Calculated properties

Q: What does GAM give for neutral Hf on the Zr site (HfZr) (next to 4 C and 2 N) in ZrHfCN (space group I-4m2) (supercell size: 32 atoms)?
A: The density of states N(E) averaged over approximately EF ± 0.4 eV is 0.240 states/eV per atom.

Q: What does optB88-vdW give for the (100) surface of Ca2In2Bi3 (space group C2/m) (8.1 Å film)?
A: The work function Φ is 3.91 eV.

Task: estimate the r2SCAN result for ordered Mg0.2Cd0.6Hg0.2Te (space group R3m).
Answer: lattice constant a 4.631 Å and lattice parameter c 56.56 Å

Task: estimate the PET-OMat-S (machine-learned potential) result for a neutral vacant Sr site (VSr) in PdIrSr2O6 (space group P-1) (relative to the pure elements, supercell of 30 atoms).
Answer: ΔEf 6.68 eV

Q: What does HSE06 give for neutral S on the Te site (STe) (site 2 of 3) in ordered W0.25Mo0.75S0.5Te1.5 (space group Pmm2) (supercell size: 24 atoms)?
A: The theoretical largest spacing between adjacent energy levels near the Fermi level is 0.758 eV and the theoretical ε(lowest unoccupied) − ε(highest occupied) is 0.758 eV.

Task: estimate the LDA result for ordered Mg0.25Cd0.125Zn0.625O (space group Pm) (remark: doubtful: it includes the strain energy of another functional's geometry).
Answer: Mg3Zn5O8–Cd3Zn5O8 mixing energy (Pm endmembers as reference) 0.572 meV atom⁻¹

Q: What does PET-MAD-S 1.6 (machine-learned potential) give for RaAg2SnSe4 (space group I222)?
A: The lowest ω_opt(Γ) (< 0 if imaginary) is 33.31 cm^-1.

Q: What does PBEsol give for the (001) surface of Co4GaSe8 (space group F-43m) (5.0 Å film)?
A: The work function Φ is 5.00 eV.

Task: estimate the r2SCAN result for the (11-20) Y4C2Te surface (space group R-3m) (5.5 Å thick film).
Answer: average nearest-neighbour interatomic distance 2.452 Å, film thickness (nucleus to nucleus) 4.802 Å and shortest interatomic distance 2.275 Å

Task: estimate the r2SCAN+D3(BJ)-ATM result for Pt substituting for Sn in NiAs-type SnCu (space group P63/mmc) (1 in 16).
Answer: density of states N(E) averaged over approximately EF ± 0.4 eV 0.331 states/eV per atom

Task: estimate the LDA result for the (101) Al4Ti2Hf surface (space group I4/mmm) (8.3 Å thick film) (remark: doubtful: it includes the strain energy of another functional's geometry).
Answer: surface energy γ 1.93 J/m^2

Q: What does PBEsol give for a neutral Sn vacancy in a sheet of Cu2SnCl6 (36-atom cell, from the pure elements)?
A: The ΔEf is 2.86 eV.

Task: estimate the r2SCAN+rVV10 result for a 2D sheet of ZrTeS4 (space group P2/m) (3 monolayers) (remark: doubtful).
Answer: CBM effective mass 0.40 m_0

Q: What does TM give for PbSn3La4O4 (space group I4mm) (remark: doubtful)?
A: The density of states N(E) averaged over approximately EF ± 0.4 eV is 0.260 states/eV per atom.

Q: What does r2SCAN+D4 give for a 2D sheet of LaH2Cl (space group R-3m) (1-layer)?
A: The cleavage energy is 0.17 J/m^2.

Task: estimate the AM05 result for the (0001) surface of Cu3Zn (space group P63/mmc) (8.4 Å film) (remark: doubtful: it includes the strain energy of another functional's geometry).
Answer: surface energy γ 1.88 J/m^2